Calculated properties

| formula | system | theory | remark | result |
|---|---|---|---|---|
| amorphous Ga-Zn-O with Ga:Zn = 5:1 | Ga atom (bonded to 4 O at 1.82 to 1.87 Å) (the higher in coupling of 2 such), defect-free, quenched sample 7 | r2SCAN | such values missed their lab check; a learned potential made the glass | ⁷¹Ga NMR quadrupolar coupling parameter C_Q 18.4 MHz; asymmetry η_Q of the quadrupole coupling tensor 0.35 |
| amorphous In-Ga-O with In:Ga = 1:5 | Ga atom (bonded to 4 O; 2.36 Å from the defect) at an O vacancy holding two H (charge 0; as two H on metals; the missing O was bonded to 1 In and 2 Ga; nearest metals Ga at 1.6 Å, Ga at 2.1 Å, In at 2.4 Å, Ga at 3.2 Å and Ga at 3.6 Å) | HSE06 on r2SCAN geometries | such values missed their lab check; a learned potential made the glass | ⁷¹Ga NMR quadrupolar coupling parameter C_Q -18.2 MHz |
| amorphous In-Ga-O with In:Ga = 1:2 | Ga atom (bonded to 4 O; 3.87 Å from the defect) at an O vacancy (charge 0; the missing O was bonded to 3 In and 1 Ga; nearest metals Ga at 1.8 Å, In at 2.0 Å, In at 2.0 Å, In at 2.8 Å and In at 3.6 Å) | r2SCAN | such values missed their lab check; a learned potential made the glass | ⁷¹Ga NMR quadrupolar coupling parameter C_Q -14.8 MHz; asymmetry η_Q of the quadrupole coupling tensor 0.88 |
| amorphous Ga₂O₃ | Ga atom (bonded to 5 O; to 4 O without the defect; 2.50 Å from the defect) at an O vacancy (charge +2; the missing O was bonded to 3 Ga; nearest metals Ga at 2.2 Å, Ga at 2.5 Å, Ga at 2.5 Å, Ga at 3.0 Å and Ga at 3.6 Å) | HSE06 on r2SCAN geometries | such values missed their lab check; a learned potential made the glass | ⁷¹Ga NMR quadrupolar coupling parameter C_Q -26.1 MHz |
| amorphous In-Ga-Zn-O (In:Ga:Zn = 1:4:1) | Ga atom (bonded to 5 O; 3.84 Å from the defect) at interstitial H (charge -1; as H on metal; nearest metals Ga at 1.6 Å, Ga at 1.6 Å, Ga at 2.5 Å, Ga at 3.1 Å and Ga at 3.3 Å) | HSE06 on r2SCAN geometries | such values missed their lab check; a learned potential made the glass; usually not the lowest form at this charge; includes a lasting rearrangement of the glass | ⁷¹Ga NMR quadrupolar coupling parameter C_Q 17.5 MHz |
| amorphous Ga-Zn-O with Ga:Zn = 1:1 | Ga atom (bonded to 4 O at 1.82 to 1.90 Å) (the higher in coupling of 2 such), defect-free, quenched sample 7 | HSE06 on r2SCAN geometries | such values missed their lab check; a learned potential made the glass | ⁷¹Ga NMR quadrupolar coupling parameter C_Q 24.0 MHz |